Within DFT-LDA, the (10-10) surface of InTe in P63/mmc (15.0 Å film) is found to have a work function of 4.84 eV. Within DFT (r2SCAN), Hf4ZrN5 in C2/m is found to have a density of states within about 0.4 eV of the Fermi level of 0.297 states/eV per atom.